Simulation summary

Calculations on a complex of Sc on the Hf site and W on the Hf site in monoclinic hafnium oxide (charge +2, spin 1/2, about C1 symmetry, nucleus: Hf with 7 O at 2.03 to 2.20 Å, 2.14 Å from the atom with the most spin) with r²SCAN on HSE06 geometries yield a net unpaired spin inside the atomic Voronoi polyhedron of -0.015 electrons.

With DD-PBE0 on HSE06 geometries, we obtain for Ag on the Si site in 4H-silicon carbide (4H polytype, charge -1, spin 1, on the hexagonal site of Si, about C3v symmetry, nucleus: Si with 4 C at 1.81 to 1.90 Å, 3.31 Å from the atom with the most spin, mean of 3 alike) a net unpaired spin inside the atomic Voronoi polyhedron of 0.006 electrons.